First-principles data

Task: estimate the PBEsol on HSE06 geometries result for N on O's site next to N on O's site in MgO (space group Fm-3m) (charge +3, spin 1/2, about C2v symmetry, nucleus: Mg with 4 O at 1.89 to 2.11 Å and 2 N at 1.98 to 2.54 Å, 2.54 Å from the atom with the most spin, mean of 2 alike) (remark: the isotropic part lacks core polarization).
Answer: isotropic ²⁵Mg hyperfine coupling a -14.6 MHz and axial ²⁵Mg hyperfine coupling b (A∥ = a + 2b) -1.59 MHz